Calculated properties

According to r²SCAN, the trigonal AlAuNiZr (10-10) surface (P-3m1) (7.4 Å film) has a density of states within about 0.2 eV of the Fermi level of 0.675 states/eV per atom.